Calculated properties

DFT-HSE06 predicts that intermetallic AgCu9 (1 1 0) (P4/m) (12.2 Å thick layer) has a calculated electronic band gap of 0.00 eV.